Calculated properties

surface-fluorinated α-Al<sub>2</sub>O<sub>3</sub>(0001), 10.2 F nm⁻², ligand transfer F* + SiBr4 → Br* + SiFBr3, which hands Br to a top Al atom (originally bonded to 2 O and 2 F), 1.37 nm² supercell
functional: RPBE//r2SCAN+rVV10
remark: not checked against measurements; the starting site has a lower form
adsorption energy before reaction (negative if bound): 0.59 eV
reaction energy from the separated reactants to the separated products: -0.19 eV
reaction energy to the adsorbed products, referenced to the separated reactants, excluding desorption: 0.19 eV
desorption energy of the product molecule: -0.38 eV

argutite (GeO<sub>2</sub>), oxygen vacancy paired with nitrogen substituting for oxygen, charge +1, nearly C2v symmetry
functional: HSE06 at r2SCAN's lattice
average distance between the defect N atom and 2 neighboring Ge atoms: 1.788 Å

gaseous Zr(NMe2)4, name: tetrakis(dimethylamido)zirconium (TDMAZ)
functional: binary-encounter-Bethe (BEB) theory on G0W0 levels//ωB97X-D3(BJ)
remark: not checked against measurements
total electron-impact ionization cross section Q<sub>ion</sub>(8 eV): 0.106 Å²
total electron-impact ionization cross section Q<sub>ion</sub>(10 eV): 1.57 Å²
total electron-impact ionization cross section Q<sub>ion</sub>(12 eV): 3.49 Å²
total electron-impact ionization cross section Q<sub>ion</sub>(15 eV): 7.47 Å²
total electron-impact ionization cross section Q<sub>ion</sub>(20 eV): 16.5 Å²
total electron-impact ionization cross section Q<sub>ion</sub>(30 eV): 29.2 Å²

clean rutile TiO<sub>2</sub>(110) slab, ordered monolayer of the phosphonic acid C11H25O4P (R-PO(OH)2 → RPO3H* + H*, R = 11-hydroxyundecyl, H* on a surface anion), molecular coverage 3.49 nm⁻², 2 per periodic cell
functional: rev-vdW-DF2
remark: this kind of calculation missed its lab check; sensitive to the slab's thickness; protons moved, so the layer isn't quite the equation's product
SAM thickness (uncoated surface's top atom to molecules' top atom, H atoms excluded): 11.1 Å

rhombohedral ordered PbZr<sub>0.5</sub>Ti<sub>0.5</sub>O<sub>3</sub> (R3m, rhombohedral), gallium substituting for titanium
functional: DFT (r2SCAN)
QTAIM charge of the Ga atom with the defect in the +1 charge state: 2.03 e

clean monoclinic ZrO<sub>2</sub>(-111) surface, N atom (bonded to 2 N, and to Zr of the surface) of intact adsorbed benzotriazole, at a coverage of 0.75/nm²
functional: PBEsol ΔSCF on r2SCAN+rVV10 geometries
remark: its lab check passed, but had no case like this; less sure, as electrons probably drifted into a level that the hole pulls down
N 1s core-level binding energy (CLBE, from the surface's pre-adsorption vacuum level, aligned to one measured peak): 406.87 eV

orthorhombic Ag<sub>3</sub>Sn (Pmmn, orthorhombic), D0a, b < c < a, uniaxial tension along [100], other stresses relaxed
functional: DFT (r2SCAN)
remark: this method missed its lab check
ideal strength in tension (first peak of the true stress vs. strain curve): 2.75 GPa
ratio of theoretical strength to Young's modulus (σ<sub>th</sub>/E): 0.040

ordered Hf<sub>0.5</sub>Zr<sub>0.5</sub>O<sub>2</sub> (Pc, monoclinic), interstitial hydrogen atom paired with tantalum substituting for hafnium, polar orthorhombic phase, Hf and Zr in alternate (001) planes, charge -1, spin 1/2, about C1 symmetry, nucleus: Ta with 1 H at 1.82 Å and 7 O at 2.01 to 2.75 Å, part of the defect and with the most spin
functional: hybrid DFT (HSE06)
remark: transition-metal guests' couplings missed their lab check; much of the isotropic part may be the PAW potential's error; the PAW potential made test molecules' isotropic parts too large; the orbital term is left out, and may be large; the isotropic part lacks core polarization; in a test radical the isotropic part was over 25% off the all-electron value
isotropic hyperfine interaction parameter for tantalum-181: -333 MHz

amorphous InGaZnO<sub>4</sub> (a-InGaZnO<sub>4</sub>), Ga atom (bonded to 4 O; 3.19 Å from the defect) at an O vacancy (charge +2; the missing O was bonded to 1 In, 1 Ga and 2 Zn; nearest metals Zn at 1.9 Å, Ga at 2.0 Å, Zn at 2.4 Å, In at 2.5 Å and Ga at 3.2 Å)
functional: HSE06 on r2SCAN geometries
remark: such values missed their lab check; a learned potential made the glass
⁷¹Ga NMR quadrupolar coupling parameter C_Q: 10.8 MHz

a-InGaZnO (In:Ga:Zn = 2:3:1), Ga atom (bonded to 5 O; to 4 O without the defect; 3.88 Å from the defect) at an O vacancy with one H 3.9 Å away (charge -1; as H on metal; the missing O was bonded to 1 In, 2 Ga and 1 Zn; the metals nearest to the vacant site are Zn at 1.5 Å, Ga at 1.8 Å, Ga at 2.1 Å, Zn at 2.6 Å and In at 3.6 Å)
functional: DFT (r2SCAN)
remark: not checked against measurements; a learned potential made the glass; metals trap two of the electrons, and in HSE06 such forms are almost never as stable as charge +1; without the cell's charged background, about 0.2 eV higher per unit of positive charge; with the core hole its sign may differ
initial-state Ga 1s core-level binding energy shift relative to the Ga average in the defect-free film: -0.09 eV
ΔE<sub>B</sub>(Ga 1s, initial state) with respect to the same site in the defect-free cell: -0.08 eV

tetragonal (P42/nmc) ZrO<sub>2</sub> with Se on 6.25% of the anion sites, Zr<sub>32</sub>O<sub>60</sub>Se<sub>4</sub> cell at its equilibrium lattice parameters
functional: HSE06 on r2SCAN+rVV10 geometries
remark: not checked against measurements; the tetragonal cell is distorted, and is tetragonal only on average
HOMO energy relative to the polar Pca2_1 phase, anion-aligned: 0.25 eV
conduction band edge relative to that of the polar Pca21 phase, with levels aligned at the anions: 0.15 eV

amorphous In-Ga oxide (In:Ga = 1:2), O atom (bonded to 1 In and 2 Ga; 2.42 Å from the defect) at an O vacancy with one H 4.3 Å away (charge +1; as H on metal; the missing O was bonded to 1 In and 2 Ga; the metals nearest to the vacant site are Ga at 1.9 Å, In at 2.0 Å, Ga at 2.3 Å, In at 2.9 Å and Ga at 3.5 Å)
functional: LAK on r2SCAN geometries
remark: such values missed their lab check; a learned potential made the glass
oxygen-17 quadrupolar coupling C_Q: 5.63 MHz

MoF<sub>5</sub> + SiCl<sub>4</sub> → MoClF<sub>4</sub> + SiCl<sub>3</sub>F (gas-phase ligand exchange)
functional: ωB97M-V//ωB97X-D3(BJ)
Eckart tunnelling correction κ for the highest-energy TS at 100 °C: 1
Eckart tunnelling correction κ for the highest-energy TS at 200 °C: 1
Eckart tunnelling correction κ for the highest-energy TS at 300 °C: 1
Eckart tunnelling correction κ for the highest-energy TS at 400 °C: 1

amorphous Ga-Zn oxide (Ga:Zn = 1:1), Zn atom (bonded to 4 O; 3.76 Å from the defect) at interstitial H (charge -1; as H on metal; nearest metals Zn at 1.6 Å, Zn at 2.0 Å, Zn at 3.2 Å, Ga at 3.2 Å and Zn at 3.5 Å)
functional: LAK on r2SCAN geometries
remark: such values missed their lab check; a learned potential made the glass; usually not the lowest form at this charge
⁶⁷Zn C_Q: 20.9 MHz

the gas-phase protolysis Ru(acac)2(CO)2 + N2H4 → Ru(NH2NH)(acac)(CO)2 + Hacac, Hacac: acetylacetone (enol), acac: acetylacetonate
functional: ωB97M-V//ωB97X-D3(BJ)
Eckart tunnelling correction κ for the highest-energy TS at 100 °C: 1
Eckart tunnelling correction κ for the highest-energy TS at 200 °C: 1
Eckart tunnelling correction κ for the highest-energy TS at 300 °C: 1
Eckart tunnelling correction κ for the highest-energy TS at 400 °C: 1

aqueous-phase scission of the Si-N linkage of the cluster Si(NHSiH<sub>3</sub>)<sub>2</sub>(OH)-NHSiH<sub>3</sub> (model for Si3N4) by HO<sub>2</sub>⁻, keeping the anion's O-O bond unbroken, 3 additional explicit water molecules, 1 M etchant, associative mechanism
functional: ωB97M-V/SMD//B3LYP-D4
remark: this method missed its lab check; ωB97M-V's Si-N barriers are far below those from measured etch rates
Gibbs free energy of activation ΔG‡ at 25 °C for the greatest climb from the reactants or any previously reached minimum: 54.2 kJ/mol
per-bond log10 TST rate (rate in s⁻¹) for 1 M etchant at T = 25 °C: 3.3
dilute-limit log k at 25 °C (k = second-order Eyring rate constant per bond in M⁻¹ s⁻¹): 4.6

H<sub>3</sub>PO<sub>4</sub>-induced Si–C bond rupture in SiF<sub>3</sub>-CH<sub>2</sub>SiH<sub>3</sub> (a molecular model of SiC or SiCO) in aqueous media, 3 additional explicit water molecules, 1 M etchant, associative mechanism
functional: PBE0-D3(BJ)/SMD//B3LYP-D4
remark: this method missed its lab check; the change with temperature is unreliable
per-bond log10 TST rate (rate in s⁻¹) for 1 M etchant at T = 80 °C: -10.9
per-bond log10 TST rate (rate in s⁻¹) for 1 M etchant at T = 160 °C: -8.5

Co(tmeda)Cl<sub>2</sub>(ads) + Zn(ads) → Co(tmeda)Cl(ads) + ZnCl(ads) on Co(0001), tmeda: tetramethylethylenediamine
functional: r2SCAN+rVV10//rev-vdW-DF2
remark: this method puts whole depositions too far uphill; a bond is so stretched that an adsorbate may be little more than its pieces; a pose with a barely broken bond is lower
reaction energy with each species adsorbed separately: 0.45 eV

α-cristobalite SiO<sub>2</sub>(101) with a single-silanol density of 4.9 nm⁻², reaction O-H* + Nb(NtBu)(NEt2)3 → O-Nb(NtBu)(NEt2)2* + HNEt2 (first ligand exchange), cell area 1.63 nm²
functional: r2SCAN+rVV10
zero-point vibrational energy (ZPVE) correction to the adsorption energy prior to reaction: 0.02 eV
zero-point energy correction to the reaction energy (separated reactants to separated products): 0.03 eV

N<sub>2</sub>H<sub>4</sub>* → NH<sub>2</sub>NH* + H* on Ru(0001) already carrying 5.9 × 10¹⁴ O adatoms/cm², supercell area of 1.02 nm²
functional: harmonic transition-state theory on RPBE//rev-vdW-DF2
remark: any barrier to entering the layer is left out
log10 of the reactive uptake coefficient at 300 °C, excluding site blocking by the layer: -5.1

interstitial H near the interface of SiO2 on relaxed Si0.25Ge0.75(001), 0.6 Å into the Si0.25Ge0.75 from interface 2, bonded to 2 Si at charge +1, bonded to 1 Si at charge -1, Fermi level at the VBM of Si0.25Ge0.75, against H2 molecules
functional: DFT (r2SCAN)
remark: one site in one model; not checked against measurements
defect formation energy E<sub>f</sub> for q = +1: 1.04 eV

amorphous oxide of Ga and Zn in the atomic ratio 5:1, Ga atom (with a share of the trapped electrons; neighbours O at 1.85, 1.88 and 1.90 Å; nearest metal Ga at 2.45 Å; 1.61 Å from the defect) at an O vacancy (charge 0; the missing O was bonded to 2 Ga and 1 Zn; nearest metals Ga at 1.6 Å, Ga at 1.6 Å, Zn at 2.3 Å, Ga at 2.9 Å and Ga at 3.2 Å)
functional: r2SCAN ΔSCF
remark: not checked against measurements; a learned potential made the glass
Ga 2p core-level binding energy shift relative to the Ga average in the defect-free film: -0.54 eV

bare β-Ga2O3(010), surface Ga atom (bonded to 5 O; 1.7 Å below the adsorbate-free surface's top heavy atom) beside the adsorbed product of the step TiCl4 → TiCl3* + Cl*, coverage 0.73 per nm²
functional: r2SCAN ΔSCF on r2SCAN+rVV10 geometries
remark: its lab check passed, but had no case like this; the surface is metastable, as it has a lower form; the product may have lower forms
ΔBE(Ga 2p3/2) vs. the substrate peak: 0.77 eV
initial-state part of BE(Ga 2p3/2) − BE(substrate Ga 2p3/2): 0.87 eV
relaxation contribution to the Ga 2p3/2 chemical shift with respect to the substrate peak: -0.10 eV

Hf/Zn(0001) (single adatom)
functional: RPBE
remark: the same calculation in r2SCAN+rVV10 missed its lab check on metal adatoms
adsorption energy referenced to the isolated gas-phase atom (negative if bound): -3.288 eV